Crystal, Method, Remark, Insulator mass density ρ [g/cm3], Insulator's high-frequency relative permittivity ε_∞
4H-SiC with an amorphous Al0.6B0.4O1.09N0.27 overlayer, DFT-r2SCAN, a learned potential made the glass, 2.444, 2.630
GaN with an amorphous Si0.8Sn0.2O1.22N0.52 overlayer, DFT-r2SCAN, a learned potential made the glass, 3.096, 3.001
4H-SiC with an amorphous Zr0.7Zn0.3O1.24N0.31 overlayer, DFT-r2SCAN, a learned potential made the glass, 5.398, 5.049
Si with an amorphous Nd2O3 overlayer, DFT-r2SCAN, a learned potential made the glass; this method failed its lab check, 6.466, 4.085
monolayer WS2 with an amorphous Al2Ti2O7 overlayer, DFT-r2SCAN, a learned potential made the glass; this method failed its lab check, 3.139, 3.646
4H-SiC with an amorphous Mg0.7Y0.3O1.15 overlayer, DFT-r2SCAN, a learned potential made the glass, 3.701, 3.216
monolayer MoTe2 with an amorphous Al2Mg2O5 overlayer, DFT-r2SCAN, a learned potential made the glass; this method failed its lab check, 2.834, 2.681
4H-SiC with an amorphous Al0.6Si0.4O1.24N0.31 overlayer, DFT-r2SCAN, a learned potential made the glass, 2.579, 2.628
amorphous Hf0.7Al0.3O1.85 on 4H-SiC, DFT-r2SCAN, a learned potential made the glass, 7.587, 3.760
amorphous Si0.9Al0.1N1.3 on 4H-SiC, DFT-r2SCAN, a learned potential made the glass, 2.785, 3.900
monolayer WS2 with an amorphous SrTiO3 overlayer, DFT-r2SCAN, a learned potential made the glass; this method failed its lab check, 3.831, 3.481
4H-SiC with an amorphous GeSiO4 overlayer, DFT-r2SCAN, a learned potential made the glass, 2.996, 2.359
SiGe3 with an amorphous Zr0.4Hf0.6O2 overlayer, DFT-r2SCAN, a learned potential made the glass; this method failed its lab check, 7.466, 4.256
AlGaAs2 with an amorphous Ga2O3 overlayer, DFT-r2SCAN, a learned potential made the glass; this method failed its lab check, 4.987, 3.396
amorphous Y0.6B0.4O1.5 on Si, DFT-r2SCAN, a learned potential made the glass; this method failed its lab check, 4.194, 3.254
4H-SiC with an amorphous Ga0.9Ti0.1O1.55 overlayer, DFT-r2SCAN, a learned potential made the glass, 4.865, 3.555
GaN with an amorphous Zr0.9La0.1O1.95 overlayer, DFT-r2SCAN, a learned potential made the glass, 5.356, 4.471
GaN with an amorphous Si0.9Be0.1O1.16N0.5 overlayer, DFT-r2SCAN, a learned potential made the glass, 2.418, 2.617
Si with an amorphous GaN0.14O1.29 overlayer, DFT-r2SCAN, a learned potential made the glass; this method failed its lab check, 5.039, 3.616
monolayer WSe2 with an amorphous Ta0.9Be0.1O2.01N0.22 overlayer, DFT-r2SCAN, a learned potential made the glass; this method failed its lab check, 7.085, 4.242
Ge with an amorphous Lu0.5Zr0.5O1.5N0.17 overlayer, DFT-r2SCAN, a learned potential made the glass; this method failed its lab check, 7.410, 4.453
GaN with an amorphous Tb2Zr2O7 overlayer, DFT-r2SCAN, a learned potential made the glass, 6.496, 4.079
monolayer WSe2 with an amorphous Si0.6Zn0.4O1.6 overlayer, DFT-r2SCAN, a learned potential made the glass; this method failed its lab check, 3.033, 2.444
GaN with an amorphous BYO3 overlayer, DFT-r2SCAN, a learned potential made the glass, 3.868, 3.096